[TM] Bi4S5Te (#12) (remark: doubtful): me* = 0.18 m0
[LDA] Sr3AsBr3 (#221): me* = 0.39 m0
[HSE06] B7PSb6 (#119): me* = 0.38 m0
[PBEsol] CuK2RbSe2 (#139): me* = 0.37 m0
[r2SCAN] Pb2HfGeO8 (#71): me* = 0.21 m0
[LDA] BeKP (#187): me* = 0.50 m0
[BLYP] MgRbAs (#129): me* = 0.12 m0
[HSE06] In2TeSe (#46): me* = 0.40 m0
[rVV10] AuAgS (#11): me* = 0.14 m0
[MS-B86bl] Al2InP2As (#8) (remark: doubtful): me* = 0.34 m0
[GLLB-SC] Zn5MgTe6 (#156): me* = 0.11 m0
[LDA] GaNaP2Se3S3 (#1): me* = 0.34 m0
[MS1] InFrS2 (#15): me* = 0.33 m0
[PBEsol] Al2PAs (Pmn21) (remark: doubtful): me* = 0.31 m0
[SOGGA] Cs2K2ZnSb2 (R-3m): me* = 0.25 m0
[HISS] SnTiCaBaO6 (#216) (remark: doubtful): me* = 2.24 m0
[r²SCAN+SOC] Sr2Ba3N2S2 (#8): me* = 0.37 m0
[PBEsol] SrBa5Te2Se4 (#12) (remark: doubtful): me* = 0.38 m0
[PBEsol] Zn5MgS4Se2 (#156): me* = 0.16 m0
[r2SCAN] Au2LiSbS4 (#82) (remark: doubtful: the gap is so narrow that the bands may be inverted): me* = 0.09 m0
[r2SCAN] Pt3ScLu2Li3Si3 (#44) (remark: doubtful): me* = 0.52 m0
[r2SCAN] Sn2Ge2Se3Te (#6): me* = 0.41 m0
[PBEsol] AlNaO2 (#194), lattice fixed to that of AgAlO2: me* = 0.36 m0
[LDA] SnGa2ZnN4 (#121): me* = 0.10 m0
[LDA] Li2ZnBr4 (I-4): me* = 0.35 m0
[HSE06+D3(BJ)] CuPS4 (#2) (remark: doubtful): me* = 0.79 m0
[AK13] Zr3PbO8 (I-42m): me* = 1.37 m0
[PBEsol] SnCaN2 (#122): me* = 0.24 m0
[r2SCAN] ZnHgMg2S4 (#156): me* = 0.22 m0
[r2SCAN] MgGeZn2S4 (#25) (remark: doubtful): me* = 0.44 m0
[r²SCAN+rVV10] PbSr3O4 (#38): me* = 0.89 m0
[TASK] BeZn3O4 (P-4m2): me* = 0.32 m0